First-principles data

We ran r2SCAN meta-GGA on the (10-12) surface of TiP-type ZrAs in P63/mmc and found that its work function is 3.32 eV.
We ran r2SCAN meta-GGA on Sr5Sb2O2 in Pnma, #62 and found that its density is 4.45 g/cm³ and its cohesive energy is 4.21 eV/atom.